r2SCAN+rVV10 with HSE06 band edges gives N on Se's site in Ba5Se4S [Immm] (site 4j at 0.5 0 0.1) a number of unpaired electrons in the +1 charge state of 2, a number of unpaired electrons in the 0 charge state of 1 and a number of unpaired electrons in the -1 charge state of 0.00.